intermetallic RhCo₂NiAl₄ [No. 123] / DFT-LDA / density of states N(E) averaged over approximately EF ± 0.4 eV 0.482 states/eV per atom / near-EF spin polarization 5.77 % / largest local spin magnetic moment μ_spin 0.228 μB